DFT results

fluorinated monoclinic HfO2(-111) at a coverage of 18.3 F nm⁻², one impact of a neutral 25 eV He atom, incident along the normal, aimed at a point 0.1 Å from the highest Hf atom, on a line that passes 0.54 Å from F 1.8 Å above the top and 0.10 Å from Hf at the top, slab at 0 K by r²SCAN molecular dynamics (remark: not checked against measurements; one trajectory, not a mean) => final kinetic energy of the scattered He atom 17.70 eV, retained energy fraction of reflected He 70.8 %, outgoing angle of the reflected helium atom with respect to the surface normal 62 deg, angular deflection of the scattered helium from its initial direction 118 deg